Within HSE06@PBE, a 2D sheet of ZrS2 (constrained to the SnS2 lattice) is found to have a calculated Eg^dir of 2.868 eV.